## SrNiH3 (space group P63/mmc), (11-20) surface, no spin
r2SCAN results
workfunction: 2.8 eV

## In3Te (space group R-3m), (10-17) surface
r2SCAN+rVV10 results
workfunction: 4.0 eV

## RuMo₅(101̄3) surface (space group P3̄m1, #164)
r2SCAN+rVV10 results
workfunction: 4.6 eV

## BaTeF(111) surface (space group P4/nmm, #129)
r2SCAN results
workfunction: 2.9 eV

## BeYSi₂(110) surface (space group Cmcm, #63)
r2SCAN+rVV10 results
workfunction: 3.2 eV

## CuCaP(101̄2) surface (space group P6₃/mmc, #194)
r2SCAN+rVV10 results
workfunction: 3.2 eV

## RuWTa₂(211) surface (space group Fm3̄m, #225)
r2SCAN results
workfunction: 4.0 eV

## Ir3In3Ge4 (space group Im-3m), (111) surface
r2SCAN results
workfunction: 4.3 eV

## Ru₂MoTi(221) surface (space group Fm3̄m, #225)
PBEsol results
workfunction: 4.3 eV

## Rb4K4Pt (space group I4/m), (410) surface
r2SCAN results
workfunction: 2.2 eV

## VYB₄(101̄2) surface (space group P6/mmm, #191)
r2SCAN results
workfunction: 3.6 eV

## Sc2CoNi (space group Fm-3m), (331) surface
r2SCAN+rVV10 results
workfunction: 3.7 eV